DFT results

compound & symmetry & theory & remark & enthalpy of mixing ΔH_mix from the R-3m end members Lu4SiGe3O14 and Ga4SiGe3O14 [meV atom⁻¹] \\
\hline
Lu2Ga2SiGe3O14 & C2/m & SevenNet-0 (machine-learned potential) & doubtful: the cell and its end members may not have kept one structure & -9.230 \\